Computed values

Crystal	Symmetry	Case	Theory	Bulk modulus [GPa]
AuSb₃O₆	P2/m, monoclinic	using the AuBi₃O₆ cell parameters	PBEsol	69